Calculated properties

When the band of the symmetric C-H stretch of CH3 bonded to Si (9 modes per cell) on CH₃-functionalized Si(111) surface with one group bonded to each top-layer Si (1.2 nm² supercell) is calculated with GGA-PBEsol, the harmonic freq. (intensity-weighted avg.) is 2943 1/cm.

When the band of the bend of OH bonded to Si (the highest in wavenumber of 4 such; one mode per cell) at the reacting site before the step O-H* + SiMe3(NMe2) → O-SiMe2(NMe2)* + CH4 on a-SiO₂ surface at a coverage of 4.1 OH/nm² (1.5 nm² supercell) is calculated with GGA-PBEsol (remark: such values missed their lab check in r2SCAN+rVV10; one small patch, and a learned potential made the glass), the harmonic frequency is 1176 1/cm.